Task: estimate the PBEsol result for vacancy-compensated Ca-doped Pca2₁ Hf₀.₅Zr₀.₅O₂, Ca on 6.25% of cation sites and vacancies on 3.12% of O sites (stress-free, one quasi-random Hf15Zr15Ca2O62 cell, single domain, axis 1 the long one and 3 along the polarization as counted from fluorite) (remark: not checked against measurements).
Answer: piezoelectric strain coefficient d33 -1.7 pm/V, piezoelectric strain coefficient d31 -0.7 pm/V, piezoelectric strain coefficient d32 -3.3 pm/V, piezoelectric strain coefficient d15 -2.1 pm/V, piezoelectric strain coefficient d24 8.1 pm/V and d33,f (clamped film, along c) -3.07 pm/V

Q: What does HSE06 give for wurtzite AlN with Be on 4.17% of the cation sites and Ge on 4.17% of the cation sites (stress-free, one quasi-random Al44Be2Ge2N48 cell, single domain) (remark: the same calculation in r2SCAN+rVV10 missed its lab check)?
A: The piezoelectric strain coefficient d33 is 5.0 pm/V, the piezoelectric strain coefficient d31 is -2.0 pm/V, the piezoelectric strain coefficient d15 is -2.4 pm/V and the d33,f (clamped film, along c) is 3.85 pm/V.